Relaxed structures from a DFT study of interstitial O near the interface of amorphous Al2O3 on amorphous InGa3Zn2O8

They can include metastable forms and reference structures, such as a clean host or a free molecule. Learned potentials proposed many of the starting structures, and made any amorphous part.

A periodic cell (Al104Ga60In20O317Zn40, charge -1, net moment 1 μB), relaxed in HSE06:
541
Lattice="11 11 0 -11 11 0 0 0 25.3497" pbc="T T T"
Ga -2.637 3.921 0.23
O -3.137 9.352 0.235
O 7.864 9.37 0.219
Ga -2.625 14.953 0.216
O 0.279 9.892 0.279
O 0.28 20.909 0.274
In 2.538 3.892 0.413
In 2.524 14.897 0.408
O -5.402 7.187 0.691
O 5.609 7.199 0.716
Zn -3.461 11.301 0.7
Zn 7.539 11.318 0.678
Zn -7.412 11.673 0.676
Zn 3.593 11.668 0.664
Ga -1.416 9.066 0.935
Ga -5.461 16.247 0.948
Ga -1.416 20.092 0.913
Ga 3.436 7.338 1
Ga 5.539 16.237 0.959
Ga 3.459 18.335 0.974
O -2.052 5.478 1.145
O 3.683 5.467 1.123
O -2.045 16.497 1.145
O 3.683 16.465 1.113
In -0.024 6.178 1.249
O 1.507 7.708 1.185
O -5.219 14.175 1.199
O 5.79 14.189 1.195
In -0.015 17.194 1.219
O 1.52 18.72 1.168
O -2.007 2.847 1.607
O -2.033 13.862 1.59
Zn -0.088 13.867 1.637
Zn -0.056 2.884 1.673
O -7.714 10.1 1.733
O 3.288 10.107 1.742
O 0.333 11.984 1.729
O -8.036 13.295 1.684
O 2.975 13.294 1.661
O 0.346 0.994 1.757
Zn -9.564 9.693 1.887
Zn 1.442 9.69 1.892
O -2.014 10.524 2.145
O 8.989 10.554 2.13
O -4.721 11.335 2.196
O 6.284 11.363 2.161
O -1.116 7.78 2.342
O 0.746 15.464 2.295
O -1.131 18.806 2.304
O 0.743 4.487 2.378
Ga -4.963 13.083 2.614
Ga 6.056 13.101 2.613
O -5.007 5.506 2.791
Zn -2.703 6.364 2.779
O -7.051 7.798 2.755
O 3.926 7.812 2.774
O -5.024 16.512 2.786
Zn -2.694 17.416 2.767
O -3.74 7.963 3.111
O 7.248 8.001 3.091
Ga -0.705 11.371 3.137
Ga 10.284 11.387 3.157
Zn -2.274 3.608 3.321
Ga 5.615 7.29 3.33
Zn -2.337 14.668 3.273
Ga -5.38 7.273 3.374
Ga -7.139 9.834 3.442
In 7.292 10.016 3.43
Ga 2.839 13.014 3.446
Ga 3.854 9.865 3.463
In -3.709 9.974 3.457
Ga -8.174 13.003 3.471
O 0.383 9.831 3.603
O 0.376 20.835 3.592
O 0.92 17.715 3.844
O 0.971 6.738 3.95
O -3.723 13.431 3.927
O -6.35 13.528 3.863
O 4.665 13.53 3.855
Zn -6.233 15.567 3.907
Zn 4.79 15.575 3.941
Ga -0.296 19.078 3.937
Ga -0.282 8.073 3.977
O 7.294 13.403 3.952
Ga 1.239 15.795 4.035
Ga 1.287 4.816 4.115
O -8.101 11.328 4.13
O 2.868 11.35 4.122
O -0.997 1.83 4.333
O -2.297 5.198 4.322
O -1.013 12.81 4.286
O -2.343 16.232 4.301
Zn 2.779 18.095 4.255
Zn 2.824 7.159 4.368
O -5.573 9.652 4.371
O 5.443 9.773 4.36
O 1.738 13.93 4.548
O 1.787 2.95 4.606
O 3.07 16.185 4.582
O 3.119 5.222 4.696
O 8.633 10.641 4.93
O -2.403 10.65 4.946
O -8.044 8.863 4.997
O 3.024 8.939 5.064
Zn -9.371 10.309 5.108
Zn 1.629 10.323 5.132
O -5.841 7.117 5.194
O 5.168 7.234 5.162
Ga -2.72 12.493 5.201
Ga 8.297 12.477 5.256
Ga -5.555 13.439 5.581
Ga 5.485 13.408 5.565
O -5.123 15.239 5.619
O 5.92 15.222 5.639
O -1.011 18.977 5.594
O -0.973 8.011 5.652
O 0.455 15.674 5.753
O 0.538 4.686 5.852
Zn -0.352 13.889 5.872
Zn -0.292 2.906 5.972
Ga -6.406 8.752 5.961
Ga 4.746 8.903 5.988
O -4.391 12.126 6.099
O 6.645 12.122 6.14
In -3.179 4.947 6.219
In -3.226 15.952 6.207
Zn 4.792 5.867 6.407
O -2.295 13.839 6.488
In 2.372 14.837 6.471
Zn 4.787 16.776 6.521
O -2.235 2.816 6.56
In 2.435 3.845 6.598
Zn -0.234 6.334 6.602
In 8.966 9.434 6.64
Zn -0.295 17.296 6.563
In -1.863 9.578 6.702
O 0.578 10.298 6.696
O 4.023 13.457 6.703
O 0.627 21.294 6.689
O -6.958 13.409 6.782
O -6.466 10.351 6.962
O 4.605 10.489 7.014
O 6.947 9.068 7.109
O -3.872 9.144 7.256
Ga -4.71 10.766 7.335
O -1.793 5.69 7.481
O 1.313 7.094 7.517
Ga 6.403 10.82 7.529
O 0.908 13.467 7.452
O -1.854 16.708 7.467
O 1.215 18.086 7.476
O 1.01 2.505 7.552
O -4.671 5.88 7.726
Zn -9.526 11.635 7.741
O 3.41 16.121 7.655
O -4.713 16.968 7.663
O 3.641 5.097 7.752
O -6.761 7.96 7.762
O 4.221 8.069 7.818
Ga 0.875 8.788 7.817
Zn 1.509 11.608 7.782
Ga 0.808 19.787 7.786
O 8.543 11.117 8.05
O -2.089 11.274 8.023
Ga 4.447 12.989 8.413
Ga -6.573 12.835 8.484
In -2.979 13.171 8.479
O -0.965 19.913 8.453
O -0.862 8.946 8.563
Ga -7.145 9.707 8.648
Ga 3.899 9.825 8.641
In 8.111 13.212 8.553
Zn 2.779 17.695 8.645
Zn 2.879 6.708 8.729
O -4.884 12.066 8.709
O 6.125 12.287 8.728
In -4.797 7.769 8.778
In 6.146 7.775 8.785
O 2.068 9.625 8.882
O -7.854 11.606 8.865
O 3.164 11.821 8.901
Ga -5.597 15.787 8.945
O -8.938 9.326 8.982
O -3.911 14.937 9.069
Ga 0.343 13.742 9.234
Ga 5.694 15.801 9.169
Zn -2.249 16.099 9.246
O -3.674 3.984 9.314
Zn -1.956 5.053 9.277
O 0.169 0.671 9.459
Ga 0.58 2.639 9.473
O 5.579 9.781 9.543
O -1.388 14.193 9.536
O -1.197 3.13 9.588
O -5.543 9.591 9.632
O 4.517 14.372 9.633
Ga 9.519 10.838 9.691
Ga -1.343 10.863 9.716
O 0.271 11.879 9.727
O -6.516 14.226 9.668
O 1.713 4.062 9.846
O 1.595 14.951 9.853
O -3.211 18.269 9.937
Ga -1.496 18.878 9.894
O -6.053 6.268 9.999
O 4.867 6.263 9.992
O -3.175 7.358 9.999
Ga -1.441 7.905 9.988
O -0.842 17.23 10.245
Zn -9.188 10.907 10.314
O -0.817 6.248 10.387
Zn 1.974 11.124 10.376
Zn -4.577 11.038 10.534
O -2.742 11.913 10.502
O 8.241 12.009 10.534
O 2.118 7.06 10.616
Zn 6.299 11.323 10.579
O 2.213 17.88 10.713
Ga 3.097 14.378 10.813
Ga 3.15 3.266 10.949
O -1.226 20.437 10.962
O -1.174 9.478 11.05
O -9.159 12.83 11.08
In 0.901 5.429 11.238
In 0.746 16.402 11.19
O 3.019 9.874 11.349
O -8.07 9.855 11.426
O 2.453 12.809 11.568
In -1.869 2.664 11.669
Zn -3.209 6.329 11.722
In -1.953 13.551 11.658
Zn -3.227 17.362 11.744
Ga 4.36 17.406 11.748
Ga 4.362 6.373 11.791
Ga 2.195 8.375 11.919
O 3.296 4.822 12.006
O -0.025 14.43 11.983
Ga 2.185 19.304 11.956
O -0.07 3.648 12.117
O 5.322 12.074 12.085
O -2.677 15.571 12.102
O 3.534 15.681 12.054
O -2.857 4.489 12.155
O -5.381 11.437 12.295
O -4.971 6.933 12.397
O 6.018 6.914 12.427
O -6.913 13.317 12.498
Zn -7.354 11.241 12.596
Zn 3.666 11.228 12.563
Ga 0.984 1.637 12.733
O -0.77 1.14 12.799
Ga 1.032 12.618 12.82
Ga -1.186 20.104 12.815
Ga -1.154 9.101 12.9
O -2.563 18.893 12.918
O 3.467 7.542 12.99
O -2.521 7.853 12.994
O 0.639 8.391 13.04
O -0.783 12.145 12.993
O 3.482 18.492 13.021
O 0.582 19.294 13.002
O 0.721 5.715 13.342
Ga -5.169 13.207 13.268
O -3.317 13.309 13.287
O 0.479 16.617 13.29
Ga 6.181 12.888 13.449
Ga -4.291 8.228 13.524
O 1.932 11.123 13.525
O -9.115 11.182 13.489
Ga 6.702 8.248 13.565
O 8.015 13.157 13.631
Zn 3.532 3.872 13.69
O -4.397 10.058 13.729
O 5.974 14.692 13.725
Al -0.011 14.998 13.689
Al -3.193 4.128 13.845
O 6.528 10.041 13.79
O -5.073 15.085 13.786
Al -3.152 15.125 13.752
Zn 4.117 15.193 13.79
Al 0.136 4.15 13.864
O 1.449 2.899 13.975
O 1.265 13.87 14.119
Al 0.746 7.129 14.321
Al 0.596 18.027 14.3
O 9.702 10.069 14.37
O -1.26 9.987 14.523
Ga 9.424 11.991 14.545
O -1.487 4.108 14.605
O -1.494 14.817 14.595
Ga -1.386 11.866 14.749
O -3.526 5.644 14.804
Al 3.751 7.495 14.811
O -3.38 16.633 14.763
O 4.041 5.664 14.884
Al -7.317 7.532 14.856
O 5.729 7.482 15.046
O -7.684 9.366 15.04
O -5.522 12.519 15.043
Al -5.184 16.465 15.029
O -5.219 7.666 15.09
O 3.393 9.322 15.099
Al -9.056 10.539 15.106
O 5.538 12.367 15.149
O 4.197 16.752 15.054
Al 2.042 10.501 15.151
Al -4.537 11.016 15.2
O 2.035 17.777 15.233
Al 6.501 10.831 15.333
O 2.089 6.923 15.382
O -0.646 7.284 15.359
O -0.747 18.32 15.371
O 3.316 14.456 15.513
O 3.239 3.453 15.629
Al -5.129 5.84 15.652
Al -2.223 6.511 15.719
O -0.429 1.975 15.8
Al 1.501 2.564 15.808
O 0.813 4.341 15.848
O -2.943 11.526 15.832
Al 2.526 5.203 15.878
O 8.096 11.399 15.899
Al 1.509 13.541 15.882
Al 2.549 16.149 15.893
Al -2.354 17.581 15.905
Al -1.097 20.052 15.876
Al -0.989 8.964 16.025
O -8.715 11.988 16.042
O -0.382 12.874 16.039
O 0.638 20.718 16.027
O -2.696 8.233 16.103
O 8.205 8.356 16.051
O 0.732 9.677 16.06
O 2.354 11.98 16.05
Al 4.828 13.726 16.173
Al -6.203 13.781 16.19
O 0.883 15.293 16.153
Al -1.145 3.613 16.372
O -5.237 9.908 16.395
Al -1.143 14.573 16.424
O -5.177 15.218 16.442
O 5.755 9.776 16.491
O 5.848 15.163 16.496
Al 6.515 8.133 16.728
Al -4.379 8.303 16.689
Al 4.095 9.376 16.733
Al -6.911 9.459 16.651
O -2.841 2.899 16.948
O -1.978 5.22 16.94
O -6.953 7.735 16.929
O -1.884 16.183 16.937
O -2.874 13.939 16.984
O 4.169 7.675 17.065
O -4.293 6.434 17.18
O -4.001 17.416 17.167
Al -3.646 15.542 17.314
Al -3.628 4.444 17.362
Al 8.052 12.235 17.464
Al -2.975 12.277 17.471
O 2.626 5.343 17.626
O -8.055 10.239 17.627
O 2.71 16.363 17.624
O 2.969 10.226 17.663
O -6.61 12.977 17.666
O 4.408 12.978 17.672
O 1.61 2.61 17.775
Al 1.233 9.644 17.783
O 1.66 13.549 17.82
Al 1.172 20.664 17.752
Al -8.247 12.062 17.907
Al 2.791 12.055 17.927
O -0.737 9.125 18.081
Al 2.948 18.041 18.132
O -0.716 20.158 18.148
O -0.602 3.508 18.189
Al 2.961 7.005 18.16
O -0.593 14.477 18.236
Al 1.255 15.372 18.232
O 1.482 19.004 18.215
O 1.493 7.984 18.26
O -4.388 11.646 18.315
O 6.625 11.63 18.31
Al 1.265 4.372 18.362
O -4.104 8.61 18.42
Al 0.012 1.849 18.546
O 6.882 8.55 18.456
O -1.569 11.826 18.456
O 9.454 11.856 18.476
Al 0.019 12.814 18.518
O 0.186 5.762 18.594
O 0.965 11.207 18.598
O -10.015 11.257 18.584
O 0.221 16.768 18.606
Al -3.683 6.902 18.897
Al -1.44 16.08 18.937
Al -3.629 17.881 18.933
Al -1.473 5.102 18.955
Al -0.164 7.462 18.964
Al -0.152 18.475 18.953
O -3.408 4.812 19.077
O -1.936 6.914 19.084
O -3.403 15.806 19.076
O -1.893 17.9 19.093
Al -5.778 12.588 19.211
Al 5.242 12.579 19.214
Al -1.455 10.273 19.327
Al 9.55 10.287 19.349
Al -4.54 10.111 19.385
Al 6.467 10.078 19.363
O -6.188 9.394 19.657
O 4.816 9.385 19.676
O -7.512 11.965 19.666
O 3.509 11.954 19.669
O 3.559 6.819 19.789
O 3.561 17.849 19.759
O 1.964 15.269 20.023
O 1.965 4.28 20.082
O -4.942 6.486 20.079
O 6.067 6.473 20.087
O -4.953 13.944 20.131
O 6.063 13.947 20.121
O -2.948 10.083 20.21
O 8.05 10.082 20.209
O 0.566 1.937 20.254
O 0.554 12.899 20.25
Al -9.928 11.186 20.477
Al 1.059 11.163 20.48
Al -4.731 15.733 20.499
Al 6.238 15.74 20.512
Al -6.009 7.865 20.634
Al 5.011 7.857 20.642
O -8.819 9.774 20.59
O 2.188 9.76 20.599
O -5.176 11.503 20.617
O 5.838 11.502 20.618
O -1.132 4.73 20.675
O 0.274 7.515 20.681
Al -7.148 10.495 20.669
Al 3.859 10.491 20.677
O -1.136 15.733 20.669
O 0.276 18.544 20.675
Al 3.037 5.52 20.832
O -0.483 10.328 20.767
Al 3.02 16.512 20.763
O -0.484 21.387 20.785
Al 1.391 14.067 21.201
Al 1.4 3.061 21.256
O 4.459 4.624 21.397
O 4.448 15.624 21.361
Al 0.131 5.847 21.533
Al 1.819 8.164 21.537
Al -4.336 12.86 21.473
Al 6.665 12.862 21.472
Al 0.129 16.858 21.499
Al 1.815 19.172 21.524
O -4.67 8.616 21.61
O 6.341 8.606 21.633
O 1.885 6.269 21.931
O -7.328 8.232 21.878
O 3.68 8.212 21.891
Al -3.3 9.582 21.878
Al 7.701 9.594 21.881
O 1.89 17.267 21.885
O -3.729 4.902 22.026
O -2.66 13.36 21.979
O 8.342 13.371 21.975
O -3.722 15.895 22.032
Al -2.028 15.243 22.142
Al -2.039 4.244 22.151
O 2.76 13.468 22.232
O -9.899 11.435 22.274
O 1.088 11.399 22.276
O -8.225 13.473 22.26
O 0.494 4.001 22.402
O 0.492 14.992 22.373
O -6.994 10.957 22.472
O 4.003 10.957 22.472
Al -0.29 10.177 22.588
Al 4.208 14.412 22.637
Al -0.282 21.203 22.591
O -1.818 9.059 22.711
Al -6.771 14.408 22.659
O -1.81 20.078 22.711
O -1.133 6.046 22.768
O -3.8 11.098 22.848
O -5.288 13.465 22.847
O 5.705 13.485 22.832
O -1.122 17.061 22.752
O 7.202 11.113 22.853
O 0.897 8.829 23.041
Al -8.427 11.844 23.043
Al 2.561 11.845 23.029
O 0.91 19.856 23.033
Al -4.353 5.778 23.442
O -5.918 6.411 23.403
O 5.089 6.414 23.443
Al -4.343 16.782 23.441
Al -1.676 7.483 23.549
Al -6.707 7.929 23.47
Al 4.291 7.93 23.49
Al -5.532 10.817 23.506
Al 5.467 10.821 23.506
Al -2.481 12.354 23.455
Al 8.525 12.376 23.456
Al -1.668 18.494 23.534
O -1.678 3.788 23.947
O -0.979 11.471 23.869
O 10.028 11.494 23.875
O -1.674 14.802 23.939
O -3.346 7.119 24.032
Al 0.096 14.971 24.048
O -3.336 18.124 24.034
Al 0.086 3.974 24.076
O -5.54 9.16 24.139
O 5.454 9.167 24.149
O -6.887 14.489 24.42
O 4.098 14.493 24.401
O -8.034 8.032 24.627
O 2.96 8.029 24.645
O -8.848 11.568 24.695
O 2.153 11.559 24.684
O -4.309 4.595 24.828
Al 1.127 8.391 24.784
Al -5.232 13.589 24.77
Al 5.756 13.61 24.755
O -4.302 15.6 24.835
Al 1.137 19.405 24.772
O -5.832 11.863 24.895
O 5.172 11.879 24.884
O -3.417 12.902 24.862
O 7.584 12.93 24.859
O 0.973 5.146 25.028
O -0.662 7.704 24.992
O 0.976 16.152 24.994
O -0.65 18.72 24.974
O 0.559 2.6 25.08
Al -4.354 8.197 25.052
Al 6.648 8.202 25.053
O 0.552 13.59 25.052
Al 0.443 0.761 25.23
Al 0.441 11.748 25.211
